Ni3AuCu2Sn2 (Pm), -2.4% biaxial strain in the (001) plane | PET-OMat-S (machine-learned potential) | cell volume per atom 14 Å^3/atom